Calculated properties

Ge2HfSi2W (C2) by PET-OMat-S (machine-learned potential) → formation enthalpy -0.23 eV atom⁻¹
As3In4P (P-4m2) by PBEsol → formation enthalpy -0.19 eV atom⁻¹
NiSn8Sb (C222) by PBEsol → formation enthalpy -0.05 eV atom⁻¹
C2N3Zr5 (R-3m) by PBEsol → formation enthalpy -1.59 eV atom⁻¹
MgZn2O3 (P21/m) by r2SCAN+rVV10 (remark: doubtful: it includes the strain energy of another functional's geometry) → formation enthalpy -2.05 eV atom⁻¹
ZrGeO4 (P-4m2) by PBE → formation enthalpy -2.28 eV atom⁻¹
C36 Co2Ti by optB86b-vdW (remark: doubtful: it includes the strain energy of another functional's geometry) → formation enthalpy -0.34 eV atom⁻¹
AuIn (R-3m) by PBE+D3(BJ) (remark: doubtful: it includes the strain energy of another functional's geometry) → formation enthalpy -0.10 eV atom⁻¹; vs measured: AuIn (phase not stated): formation enthalpy = -10.8 kcal/mol, or -0.234 eV/atom (298.15 K)
F6LiV (P21/c) by PBE+U → formation enthalpy -2.99 eV atom⁻¹
BiInN2 (R-3m) by PET-OMat-S (machine-learned potential) → formation enthalpy 0.52 eV atom⁻¹
Co2MoTa (Cmmm) by PET-OMat-S (machine-learned potential) → formation enthalpy -0.04 eV atom⁻¹
dinickel germanide (P63/mmc) by SCAN (remark: doubtful: it includes the strain energy of another functional's geometry) → formation enthalpy -0.29 eV atom⁻¹; vs measured: Ni2Ge (Pnma): formation enthalpy = -110.1 kJ/mol
Al3AsGaSb3 (Cm) by PBE → formation enthalpy -0.23 eV atom⁻¹
Pt2Se6Sn (P-3m1) by PBE+D3(BJ) → formation enthalpy -0.37 eV atom⁻¹
WS3 (Cmcm) by r2SCAN+rVV10 (remark: doubtful: it includes the strain energy of another functional's geometry) → formation enthalpy -0.21 eV atom⁻¹
Zr4TiN5 (R-3m) by r2SCAN → formation enthalpy -1.96 eV atom⁻¹